{"formula": "Cr3Mo3Si2", "sg": "R-3", "case": "2 + 2 superlattice", "xc": "mBEEF", "density of states within about 0.4 eV of the Fermi level [states/eV per atom]": 0.582}
{"formula": "Cu6TiIn", "sg": "Pmm2", "case": "1 + 1 superlattice", "xc": "HISS", "density of states within about 0.4 eV of the Fermi level [states/eV per atom]": 0.292}